DFT results

| compound | system | functional | remark | surface-normal component of the infrared intensity per cell [km/mol] |
|---|---|---|---|---|
| α-cristobalite SiO2(101) slab bearing 4.9 single silanols (≡Si-OH) per square nanometer of surface | band of the scissor of CH2 bonded to C and O (one mode per cell) at the reacting site after the step O-H* + SiMe3(OEt) → O-SiMe2(OEt)* + CH4, cell area 1.6 nm² | DFT-PBEsol | not checked against measurements; the product may have lower forms | 1.4 |